DFT results

Crystal  Theory  Remark  Result
crystalline PtTa–a-ZrO₂ interface  r2SCAN meta-GGA  a learned potential made the glass; this method failed its lab check  effective work function 4.113 eV
Ni₃In–a-SiO₂ interface  r2SCAN meta-GGA  a learned potential made the glass  effective work function 4.056 eV; work function of the separated electrode 4.257 eV; work of separation with slabs frozen at the interface geometry 0.165 J/m2